Calculated properties

- tetragonal RuW₂V₂ (#139): r2SCAN incompressibility 276 GPa